At the r2SCAN+rVV10 level, a (01-12)-oriented surface of lead hafnate [No. 161] shows a surface energy per unit area of 1.3 J/m².
According to DFT-r2SCAN, Ca9O18H16 [No. 12] has a density ρ of 2.25 g cm⁻³ and a cohesive energy of 4.49 eV atom⁻¹.
At the DFT-r2SCAN level, CrAg3Ge12Te16 [No. 160] shows a ΔE_f of -0.1 eV atom⁻¹.
According to DFT-r2SCAN, Pb8Cr7PoO32 [P1] has a volume per atom of 15 Å3/atom.
According to DFT-r2SCAN, SmSr2SbO6 [No. 14] (remark: 4f moments left out) has a net magnetic moment μ of 0.0 μB per atom.
According to DFT-HSE06, Ta2Zn2NF11 [No. 15] has a ΔE_f of -2.8 eV atom⁻¹.
At the DFT-r2SCAN level, Al5MgLu5SiO18 [No. 2] shows a volume per atom of 10 Å3/atom.
At the DFT-r2SCAN level, a neutral O vacancy in LuAl(BO3)2 [R-3] shows a M_tot(with vacancy) − M_tot(pristine) of 0.00 Bohr magnetons.
At the DFT-r2SCAN level, SrCa2GeS4 [P3m1] shows a hydrogenic donor binding energy of 27.5 meV, an a_B* of a hydrogen-like donor of 21.0 Å and a static dielectric constant for point-charge screening of 12.4.
At the DFT-r2SCAN level, AmCuO2 [No. 166] shows a maximum magnetic moment on an individual atom of 5.45 Bohr magnetons, a magnetisation μ_0M of 0.00 T and an energy of the lowest non-ferromagnetic order relative to the ferromagnetic state of -4 meV per magnetic atom.
According to DFT-r2SCAN, CoMgGe [No. 129] has a B_0 of 89 GPa.
At the DFT-r2SCAN level, Ir8In7K15O30 [No. 2] shows a net magnetic moment μ of 0.0 μB per atom.
At the DFT-HSE06 level, strontium dialuminate [No. 15] shows a calculated band-gap energy of 5.5 eV. In experiments on SrAl4O7 (C2/c), the optical gap is 5.11 eV (powder, doped with 15% Dy3+, combustion synthesis, UV absorption).
According to DD-r2SCANH with spin-orbit coupling, AgMg6AlSn8B16O48 [No. 148] has a calculated band-gap energy of 4.6 eV.
At the r2SCAN+U level, La4V3SiO16 [P1] (remark: the magnetic order is undecided) shows a maximum magnetic moment on an individual atom of 0.40 Bohr magnetons, a magnetisation μ_0M of 0.04 T and an energy of the lowest non-ferromagnetic order relative to the ferromagnetic state of 0.0 meV per magnetic atom.
According to DFT-HSE06, ZnO [P42/mnm] has a calculated band-gap energy of 2.5 eV. When ZnO (phase not stated) is measured, the band gap is 3.44 eV (4 K, direct).